First-principles data

crystal, symmetry, case, theory, remark, result
an extra F atom in amorphous Al60Ti40, -, "in one cell, at the most stable site, with nearby atoms Ti 2.05, Ti 2.05, Ti 2.11, Ti 2.14 Å away", r²SCAN, a learned potential made the glass, Bader charge of F -0.88 e; rough partial volume of F 8.7 Å³; change in the cell's magnetic moment on adding F 0.37 μB; largest displacement of a host atom (one of Al) 0.51 Å
hydroxylated monoclinic HfO2(001) surface (7.6 bridging OH/nm²), -, "F atom (bonded to B; accepting an H bond from O; one of 2 alike) of intact adsorbed BF3, coverage 0.95 × 10¹⁴ cm⁻²", r2SCAN on r2SCAN+rVV10 geometries, -, "Bader charge of F (ground state) -0.84 e; Bader charge of F (with the core hole, counting its charge) -0.01 e; adsorbate's gain of Bader electrons with the core hole (which overstates the charge transfer) 0.13; range of the initial-state F 1s shifts over the like atoms (highest less lowest) 0.25 eV"
Nb2N, P-31m, "interstitial F, another low site, F next to 6 Nb and 8 N, 2.18 Å from the nearest ideal Nb site", r²SCAN, -, Bader charge of F -0.90 e; Bader volume of F 8.9 Å³
bare anatase TiO2(101), -, "F atom (bonded to C; one of 7 alike) of intact adsorbed octafluorocyclobutane, coverage 0.86 per nm²", r2SCAN on r2SCAN+rVV10 geometries, -, "Bader charge of F (ground state) -0.65 e; Bader charge of F (with the core hole, counting its charge) 0.08 e; adsorbate's gain of Bader electrons with the core hole (which overstates the charge transfer) 0.03; range of the initial-state F 1s shifts over the like atoms (highest less lowest) 0.31 eV"
pristine Al(111), -, "F atom (bonded to C; F-C 1.34 Å; one of 2 alike) of intact adsorbed hexafluorobutadiene, coverage 0.91 × 10¹⁴ cm⁻²", r2SCAN on r2SCAN+rVV10 geometries, "at best metastable, as a reacted form is lower", "Bader charge of F (ground state) -0.65 e; Bader charge of F (with the core hole, counting its charge) 0.03 e; adsorbate's gain of Bader electrons with the core hole (which overstates the charge transfer) 0.50"
GaN, -, "F_N–Zn_Ga center, charge -1, atom: F with 2 Ga at 1.89 to 2.14 Å and 1 Zn at 2.08 Å, part of the defect", r²SCAN, -, Bader charge of F (ground state) -0.84 e
pristine Cu2O (111) facet, -, "F atom (bonded to Cu of the surface) of reacted HF (split into F (on Cu) and H (on O)), coverage 0.81 × 10¹⁴ cm⁻²", r2SCAN on r2SCAN+rVV10 geometries, "another termination may be more stable; the surface is metastable, as it has a lower form; includes a rearrangement of the slab; other products may be lower", "Bader charge of F (ground state) -0.72 e; Bader charge of F (with the core hole, counting its charge) -0.01 e; adsorbate's gain of Bader electrons with the core hole (which overstates the charge transfer) 0.29"
bare MgO(100), -, "F atom (bonded to 3 Mg of the surface) of reacted XeF2 (split into Xe (with no bond to the surface) and 2 × F (on Mg)), coverage 0.71 per nm²", r2SCAN on r2SCAN+rVV10 geometries, other products may be lower, "Bader charge of F (ground state) -0.91 e; Bader charge of F (with the core hole, counting its charge) -0.07 e; adsorbate's gain of Bader electrons with the core hole (which overstates the charge transfer) 0.14"
"Si0.5Ge0.5(100) slab with one Si-bound OH and one Ge-bound H per dimer, alternating between the two sides of the row", -, "F atom (in F5W; bonded to W; accepting an H bond from O; one of 5 alike) of the adsorbed product of the step O-H* + WF6 → O-WF5* + HF, coverage 0.82 × 10¹⁴ cm⁻²", r2SCAN on r2SCAN+rVV10 geometries, one random arrangement of the alloy; the product may have lower forms, Bader charge of F (ground state) -0.66 e; range of the initial-state F 1s shifts over the like atoms (highest less lowest) 0.52 eV
wurtzite ZnO(10-10) fluorinated to 11.9 F/nm², -, "surface F atom (bonded to 3 Zn; 1.8 Å below the adsorbate-free surface's top heavy atom) beside reacted ClF3 (split into ClF2 (on O and Zn) and F (on Zn)), coverage 0.75 × 10¹⁴ cm⁻²", r2SCAN on r2SCAN+rVV10 geometries, "the surface is metastable, as it has a lower form; other products may be lower", "Bader charge of F (ground state) -0.77 e; Bader charge of F (with the core hole, counting its charge) -0.05 e"
"fluorinated β-Ga2O3(010), with 2.9 terminal F and 8.7 bridging F per nm²", -, "surface F atom (bonded to Ga, and to Si of the adsorbate; 0.1 Å below the adsorbate-free surface's top heavy atom) beside reacted SiMe3Cl (split into C3H9Si (on F) and Cl (on Ga)), coverage 0.73 per nm²", r2SCAN on r2SCAN+rVV10 geometries, "the surface is metastable, as it has a lower form; other products may be lower", "Bader charge of F (ground state) -0.85 e; Bader charge of F (with the core hole, counting its charge) -0.07 e"